DFT results

PBE run on Ce3Pd3Bi4 (I-43d) finished: V/N = 25.5 Å3/atom
r²SCAN+rVV10 run on NiTeO₃ (nickel tellurite) (Pnma, #62) finished: V/N = 11.4 Å3/atom
r²SCAN+U, with Eu²⁺ and U = 5 eV run on CsCl-type europium selenide finished: energy position of the first unoccupied 4f state from r²SCAN+U = 8.8 eV, highest filled 4f level in r2SCAN+U = -1.5 eV
r²SCAN+U run on VO₂F (vanadium dioxyfluoride) (Pm, #6) finished: V/N = 12.0 Å3/atom
r2SCAN run on Hf₂OsRe₃ (P6₃/mmc, #194) finished: formation energy from the elements = -0.46 eV per atom
r2SCAN run on IrPaSn (F4̄3m, #216) finished: net spin moment = 0.00 μ_B/atom
PBE run on Rh₂SnW₇ (P4/mmm, #123) finished: calculated density = 16.35 g cm⁻³, energy relative to the most stable decomposition products = 126 meV atom⁻¹, energy of cohesion = 7.34 eV per atom, D(E_F) = 0.53 per eV per atom
r2SCAN run on glaserite-type K₃O₈ScV₂ finished: net spin moment = 0.00 μ_B/atom
r2SCAN run on Br₄Eu₂H (R3̄m, #166) finished: net spin moment = 2.00 μ_B/atom
r²SCAN+U run on BaF₄V (Cmc2₁, #36) finished: calculated density = 4.72 g cm⁻³, energy relative to the most stable decomposition products = -9 meV atom⁻¹
HSE06 run on AgBiTe2 (R-3m) finished: calculated bandgap = 0.29 eV [lab value: AgBiTe2 (rocksalt (B1), Fm-3m): band gap 0.3 eV]
r2SCAN run on CaN₄NpSr₂ (Fmm2, #42) finished: net spin moment = 0.00 μ_B/atom